When an Ag-for-Ti substitution in alpha-PbO2-type titanium dioxide (1-in-8 replacement) is calculated with DFT-PBEsol, the substitution energy is 10.9 eV.

We ran DFT (LDA) on the neutral Au vacancy in Sn₃Au₂ (P6₃/mmc) (supercell of 40 atoms, under tin-rich conditions) (remark: doubtful: it includes the strain energy of another functional's geometry) and found that its defect formation energy is 0.6 eV.

We ran r²SCAN+D3(BJ) on AlInS₃ (Cmc2₁) and found that its bulk modulus is 40 GPa.

When a sheet of SnTeS4 is calculated with DFT-HSE06, the calculated widest gap near the Fermi level is 1.440 eV and the calculated gap between filled and empty levels is 1.440 eV.

We ran DFT-PBEsol on a neutral Ni-on-Fe antisite (next to 2 Co and 10 Ni) in Ni₆PtCo₂Fe₃ (Pmm2) (supercell of 48 atoms) and found that its density of states within about 0.4 eV of the Fermi level is 0.885 states/eV per atom, its spin polarisation near the Fermi level is -47.34 %, its net spin moment of the cell is 60.06 μB and its largest spin moment on one atom is 2.817 μB.

When Hf6TeS (I222) is calculated with optPBE-vdW, the energy of formation is -0.5 eV per atom.

We ran DFT-PBEsol on a neutral Nb-on-Pt antisite (site 1 of 2) in CuPt₄Nb₅ (P4/mmm) (supercell of 40 atoms) and found that its density of states within about 0.4 eV of the Fermi level is 0.790 states/eV per atom.

We ran TASK on a ZnAu₂At₄(101) slab (I4̄2m) (17.1 Å thick film) and found that its electron affinity is 3.6 eV.

When a Te-for-S substitution in PdAsS (P2₁3) (1-in-8 replacement) is calculated with HSE03, the density of states within about 0.4 eV of the Fermi level is 0.356 states/eV per atom.

When a Zn₄Ni₂Y(101) slab (I4/mmm) (11.7 Å thick film) is calculated with DFT-r2SCAN, the surface energy is 1.6 J/m².

When MoTi₄C₅ (R3̄m) is calculated with HSE12s, the density of states within about 0.4 eV of the Fermi level is 0.178 states/eV per atom.

When Cu₅Au (P6̄2m) is calculated with r²SCAN+D3(BJ), the density of states within about 0.4 eV of the Fermi level is 0.293 states/eV per atom.